Computed values

| crystal | case | method | remark | energy required for removal at the least strongly held site found, any ligands being taken from the surface [eV] |
|---|---|---|---|---|
| initially bare TiN(100) with 5.6 × 10¹⁴ N cm⁻² replaced by O | removal of one surface atom as Ti(g), 0.71 nm² cell | r2SCAN+rVV10 | not checked against measurements; an upper bound | 6.86 |
| Cl-adsorbed Al(111) (θ = 3.6 Cl/nm², initially adsorbate-free surface) | removal of one surface atom as AlCl3(g), 0.83 nm² cell | r2SCAN+rVV10 | not checked against measurements; a rebuilt layer, which a real surface needn't reach; an upper bound | 1.24 |
| initially bare rutile TiO2(110) surface at HBr coverage of 2.6 nm⁻² | removal of one surface atom as H2O(g), 1.15 nm² cell | r2SCAN+rVV10 | not checked against measurements; an upper bound; sensitive to the slab's thickness | 2.31 |
| initially bare Ge(100), with buckled dimers (p(2×2)), after adsorbing 6.3 F per nm² | removal of one surface atom as GeF(g), 1.28 nm² cell | rev-vdW-DF2//r2SCAN+rVV10 | not checked against measurements; an upper bound | 3.48 |
| rearranged form of fluorinated monoclinic ZrO2(-111), with F, after adsorbing 0.8 HF per nm² | removal of one surface atom as ZrF4(g), 1.33 nm² cell | HSE06//r2SCAN+rVV10 | not checked against measurements; a rebuilt layer, which a real surface needn't reach; an upper bound | 1.47 |
| bixbyite In2O3(111) with 3.4 bridging OH nm⁻², after Cl substitution of 2.3 OH nm⁻² | removal of one surface atom as InCl3(g), 1.78 nm² cell | r2SCAN+rVV10 | not checked against measurements; an upper bound | 8.65 |
| hydroxylated (001)-oriented monoclinic HfO2 with 7.6 bridging OH nm⁻², plus 3.8 adsorbed HCl nm⁻² | removal of one surface atom as H2O(g), 1.05 nm² cell | rev-vdW-DF2//r2SCAN+rVV10 | not checked against measurements; an upper bound | 1.37 |
| Si(111), with one H on each top Si atom, after adsorbing 5.2 HCl per nm² | removal of one surface atom as SiCl4(g), 1.15 nm² cell | r2SCAN+rVV10 | not checked against measurements; a rebuilt layer, which a real surface needn't reach; an upper bound | 1.48 |
| hydroxylated cubic bixbyite Y2O3(111) (initial bridging OH density 3.1 nm⁻²) at an adsorbed HF coverage of 1.0 nm⁻² | removal of one surface atom as H2O(g), 1.94 nm² cell | HSE06//r2SCAN+rVV10 | not checked against measurements; an upper bound | 1.32 |
| rearranged F-containing amorphous Al2O3 after adsorption of 1.8 HF/nm² | removal of one surface atom as AlF3(g), 1.11 nm² cell | r2SCAN+rVV10 | not checked against measurements; a rebuilt layer, which a real surface needn't reach; an upper bound; one patch of a glass that a learned potential made | 3.27 |
| initially bare amorphous InGaZnO4, after adsorbing 1.7 HBr per nm² | removal of one surface atom as ZnBr2(g), 1.16 nm² cell | rev-vdW-DF2//r2SCAN+rVV10 | not checked against measurements; a rebuilt layer, which a real surface needn't reach; an upper bound; one patch of a glass that a learned potential made | 2.97 |
| N-adsorbed Mo(100) (θ = 5.1 N/nm², initially adsorbate-free surface) | removal of one surface atom as Mo(g), 0.79 nm² cell | r2SCAN+rVV10 | not checked against measurements; an upper bound; r2SCAN+rVV10's magnetism here may be an artefact | 7.27 |
| Cl-covered GaAs(110) at a coverage of 17.7 Cl atoms/nm², starting from the clean surface | removal of one surface atom as AsCl3(g), 1.35 nm² cell | RPBE//r2SCAN+rVV10 | not checked against measurements; a rebuilt layer, which a real surface needn't reach; an upper bound | -1.06 |
| N-adsorbed Ni(100) (θ = 1.0 N/nm², initially adsorbate-free surface) | removal of one surface atom as Ni(g), 0.96 nm² cell | RPBE//r2SCAN+rVV10 | not checked against measurements; an upper bound; its electronic state is in doubt | 4.84 |
| rearranged form of amorphous SiO2 with free OH, after adsorbing 5.5 HF per nm² | removal of one surface atom as SiF4(g), 1.45 nm² cell | rev-vdW-DF2//r2SCAN+rVV10 | not checked against measurements; a rebuilt layer, which a real surface needn't reach; an upper bound; one patch of a glass that a learned potential made | 0.79 |
| MoS2 monolayer with an O adatom density of 0.7 nm⁻² | removal of one surface atom as SO(g), 1.40 nm² cell | r2SCAN+rVV10 | not checked against measurements; an upper bound | 3.70 |
| hydroxylated wurtzite ZnO(0001), with 5.6 bridging OH per nm², after replacing 5.5 OH per nm² by Cl | removal of one surface atom as ZnCl2(g), 1.08 nm² cell | rev-vdW-DF2//r2SCAN+rVV10 | not checked against measurements; an upper bound; the polar slab has an unscreened field | 3.32 |
| clean C(100)-(2×1) surface of diamond, with symmetric dimers, after uptake of 11.9 H atoms/nm² | removal of one surface atom as CH2(g), 1.01 nm² cell | r2SCAN+rVV10 | not checked against measurements; an upper bound; r2SCAN+rVV10's magnetism here may be an artefact | 9.91 |
| originally bare (010) face of alpha-MoO3 after uptake of 3.1 HF molecules per square nanometer | removal of one surface atom as H2O(g), 1.29 nm² cell | RPBE//r2SCAN+rVV10 | not checked against measurements; an upper bound; the slab may be too thin | 0.69 |
| restructured bare (0001)-oriented beta-Si3N4 surface after exchanging 2.7 × 10¹⁴ N atoms/cm² for 3 F apiece | removal of one surface atom as SiF4(g), 1.50 nm² cell | r2SCAN+rVV10 | not checked against measurements; a rebuilt layer, which a real surface needn't reach; an upper bound; this coverage is unstable against its neighbours, or a lower structure was missed | 5.67 |
| Cl-adsorbed Cu(111) (θ = 6.1 Cl/nm², initially adsorbate-free surface) | removal of one surface atom as CuCl(g), 0.66 nm² cell | RPBE//r2SCAN+rVV10 | not checked against measurements; an upper bound | 2.65 |
| 4H-SiC(0001), with one H on each top Si atom, after adsorbing 12.2 H per nm² | removal of one surface atom as SiH3(g), 0.98 nm² cell | rev-vdW-DF2//r2SCAN+rVV10 | not checked against measurements; a rebuilt layer, which a real surface needn't reach; an upper bound; on the hexagonally stacked one of this polytype's two terraces | 3.23 |
| rearranged fluorine-terminated β-Ga2O3(010) slab (terminal and bridging F) after HF adsorption at 1.5 molecules nm⁻² | removal of one surface atom as GaF3(g), 1.37 nm² cell | HSE06//r2SCAN+rVV10 | not checked against measurements; a rebuilt layer, which a real surface needn't reach; an upper bound | 3.06 |
| I-covered NiAl(110) at a coverage of 13.0 I atoms/nm², starting from the clean surface | removal of one surface atom as AlI3(g), 0.92 nm² cell | r2SCAN+rVV10 | not checked against measurements; a rebuilt layer, which a real surface needn't reach; an upper bound | 0.02 |
| initially clean MgO(100) with 11.4 adsorbed HCl molecules per nm² | removal of one surface atom as MgCl2(g), 1.41 nm² cell | HSE06//r2SCAN+rVV10 | not checked against measurements; a rebuilt layer, which a real surface needn't reach; an upper bound | 2.39 |
| NiSi(010) (Pnma, b < a and b < c) with 7.1 Cl atoms per nm² adsorbed on the clean surface | removal of one surface atom as SiCl4(g), 1.13 nm² cell | RPBE//r2SCAN+rVV10 | not checked against measurements; a rebuilt layer, which a real surface needn't reach; an upper bound; the starting surface has a lower form | 0.84 |
| clean Ir(100) slab | removal of one surface atom as Ir(g), 1.18 nm² cell | RPBE//r2SCAN+rVV10 | not checked against measurements; an upper bound | 7.08 |
| F-covered AlN(10-10) at a coverage of 8.6 F atoms/nm², starting from the clean surface | removal of one surface atom as AlF3(g), 0.93 nm² cell | RPBE//r2SCAN+rVV10 | not checked against measurements; a rebuilt layer, which a real surface needn't reach; an upper bound | 5.69 |
| initially bare CoSi2(111), ending in a Si-Co-Si trilayer, after adsorbing 12.8 F per nm² | removal of one surface atom as SiF4(g), 1.10 nm² cell | r2SCAN+rVV10 | not checked against measurements; a rebuilt layer, which a real surface needn't reach; an upper bound | 0.70 |
| Si0.5Ge0.5(100)-(2×1), with one H on each dimer atom, after replacing 0.8 H per nm² by F | removal of one surface atom as SiF(g), 1.23 nm² cell | HSE06//r2SCAN+rVV10 | not checked against measurements; an upper bound; one random arrangement of the alloy | 6.01 |
| initially bare cubic TaN(100), after replacing 10.4 N per nm² by O | removal of one surface atom as TaO2(g), 0.77 nm² cell | r2SCAN+rVV10 | not checked against measurements; a rebuilt layer, which a real surface needn't reach; an upper bound; its electronic state is in doubt; r2SCAN+rVV10's magnetism here may be an artefact; the starting surface has a lower form | 9.96 |